Compound	Symmetry	System	Method	Remark	Result
trigonal lead mercury telluride (PbHgTe2)	P3m1	freestanding sheet, thickness of 2 layers	LDA	-	WF 5.40 eV
triclinic In5GaP2As4	P1	-	PBE	-	lattice parameter along the a axis 4.258 Å; lattice constant b 7.421 Å; c lattice constant 11.30 Å
Zr5TiN6	Pmmm	Nb substituting for Zr (site 1 of 3), 1 in 10	r2SCAN	-	average DOS within approximately ±0.4 eV of the Fermi level 0.356 states/eV per atom
fcc titanium	-	B_i⁰, 27-atom cell, chemical potentials of the pure elements	BLYP	doubtful: it includes the strain energy of another functional's geometry	defect formation energy -0.59 eV
(100)-oriented orthorhombic perovskite barium zirconium sulfide surface	-	10.8 Å thick film	PBEsol	-	electron affinity χ 4.82 eV
WMoSe4	Pmma	sheet, 1 layer	PBE+D3(BJ)	-	valence band maximum below the vacuum level 5.17 eV
NiAs-type nickel bismuthide	P63/mmc	-	PBE	-	volume 19.9 Å^3/atom
(100)-oriented monoclinic Fe-Co-Pt compound Fe3Co2Pt surface	P2/m	19.0 Å thick film	PBE	-	mean nearest-neighbor separation 2.456 Å; separation of the film's two opposite outermost atomic planes 16.90 Å; separation of the closest pair of atoms 2.340 Å
(0001)-oriented hexagonal Li-Hg compound LiHg3 surface	P63/mmc	4.7 Å thick film	rev-vdW-DF2	doubtful: it includes the strain energy of another functional's geometry	specific surface energy 0.43 J m⁻²
(100)-oriented tetragonal La3Ni2B2N3 surface	I4/mmm	7.4 Å thick film	PBE	-	WF 2.59 eV
orthorhombic scandium zirconium silicide (ScZr3Si4)	Imm2	-	rVV10	-	average DOS within approximately ±0.2 eV of the Fermi level 0.445 states/eV per atom
monoclinic ruthenium cobalt silicide (RuCoSi4)	C2/m	-	PBEsol	-	separation of the closest pair of atoms 2.255 Å